Computed values

## bare W(110), reaction MoCp2H2 → C10H11Mo* + H* (by C-H scission; MoCp2H2 = bis(cyclopentadienyl)dihydridomolybdenum) at a full inhibitor layer of acetic acid (bound by AcOH → C2H3O2* + ½ H2; 7.4 per nm²), less one molecule per cell,, 1.48 nm² cell
r²SCAN+rVV10 results
atoms-in-molecules (AIM) charge of the reacting W atom at the transition state: 0.17 e
atoms-in-molecules (AIM) charge of the reacting C atom at the transition state: -0.14 e
atoms-in-molecules (AIM) charge of the reacting H atom at the transition state: -0.18 e

## gaseous PFCl⁻, singlet, anion of: chlorofluorophosphorus
ωB97X-D3(BJ) results
Hirshfeld charge q(P): -0.40 e
Hirshfeld charge q(F): -0.26 e
Hirshfeld charge q(Cl): -0.34 e

## Pca2_1 Hf₀.₅Zr₀.₅O₂ (111) slab in vacuum (5 cation layers), polar axis c, Hf and Zr in alternate planes, 1×2 cell, with 3 × (OH⁻ added on the positive face and H⁺ added on the negative face) per 91 Å² cell
r²SCAN+rVV10 results
remark: not checked against measurements
relative change in interlayer spacing from the bulk value for cation layers 1 and 2 (layer 1 at the positive face of the polarisation): -1.0 %
relative change in interlayer spacing from the bulk value for cation layers 2 and 3 (layer 1 at the positive face of the polarisation): -1.2 %
relative change in interlayer spacing from the bulk value for cation layers 3 and 4 (layer 1 at the positive face of the polarisation): -0.4 %
relative change in interlayer spacing from the bulk value for cation layers 4 and 5 (layer 1 at the positive face of the polarisation): -0.3 %

## non-crystalline Ga-Zn oxide of metal composition Ga:Zn = 1:2, O atom (bonded to 1 Ga and 2 Zn at 1.82 to 1.90 Å), defect-free, quenched sample 2
r2SCAN results
remark: such values missed their lab check; a learned potential made the glass
oxygen-17 quadrupolar coupling C_Q: 5.08 MHz
quadrupole asymmetry parameter η: 0.25

## gaseous AsBr2
ωB97M-V//PBE0-D3(BJ) results
spin multiplicity of the ground state: 2

## one Ga interstitial in phosphorus-doped silica glass with one P per eight Si, charge +1, mean over cells
HSE06 on r²SCAN geometries results
remark: not checked against measurements; the glass is a bond-switching model
Em for migration 10 Å away from the lowest-energy site: 1.04 eV

## β-Si₃N₄(0001) surface bearing 6.0 OH and 6.0 NH per square nanometer, ordered monolayer of the silanetriol C12H12O3Si (O-H* + R-Si(OH)3 → O-Si(OH)2R* + H2O, R = biphenyl-4-yl), 2 molecules per nm², 1 per cell
rev-vdW-DF2 results
remark: this kind of calculation missed its lab check; the silanes aren't cross-linked
monolayer thickness d between the uppermost atoms of the uncoated substrate and of the molecules, neglecting H: 6.1 Å

## zinc-blende AsGa, (Hᵢ–V_{Ga}) defect complex, charge 0, spin 1, about Cs symmetry, nucleus: Ga with 4 As at 2.45 to 2.47 Å, 2.45 Å from the atom with the most spin, mean of 2 alike
HSE06 results
remark: the ground state is unsure; rough, as it's sensitive to the k-mesh; the isotropic part lacks core polarization
isotropic hyperfine parameter a(⁶⁹Ga): -21.1 MHz
b(⁶⁹Ga) (axial hf term, A∥ = a + 2b): 3.38 MHz

## Al in Fm3̄m, No. 225, in shear on (111) along [1-10], other stresses relaxed
r2SCAN results
remark: past the first instability in r2SCAN
strain energy at 17.5% shear strain: 51.2 meV atom⁻¹
strain energy at 18.6% shear strain: 56.3 meV atom⁻¹
strain energy at 21% shear strain: 67.3 meV atom⁻¹
strain energy at 24.5% shear strain: 82.1 meV atom⁻¹

## gas-phase dissociative ionization e⁻ + Me-amd → CH3NCCH3⁺ + NMe + 2 e⁻, parent molecule: the neutral radical of the N,N'-dimethylacetamidinato ligand
CCSD(T)//ωB97X-D3(BJ) results
remark: not checked against measurements
reaction threshold energy from thermochemistry at 0 K: 9.01 eV

## amorphous InGaZnO_x (In/Ga/Zn molar ratio 1/1/2), Zn atom (bonded to 3 O; to 4 O without the defect; 3.48 Å from the defect) at an O vacancy holding two H (charge 0; as two H on metals; the missing O was bonded to 3 In and 1 Zn; nearest metals In at 2.1 Å, Zn at 2.3 Å, In at 2.5 Å, In at 2.6 Å and Zn at 3.4 Å)
LAK on r²SCAN geometries results
remark: such values missed their lab check; a learned potential made the glass; includes a lasting rearrangement of the glass
C_Q (e²qQ/h) of ⁶⁷Zn: 62.8 MHz

## Pca2_1 ZrO₂ (111) slab in vacuum (8 cation layers), polar axis c, bare
r²SCAN+rVV10 results
remark: the same calculation in HSE06 missed its lab check; the k-mesh can miss a band edge
ionisation energy I from bulk Ev at the surface with positive bound charge: 6.14 eV
ionisation energy from the bulk band edge (polarisation's negative face): 8.70 eV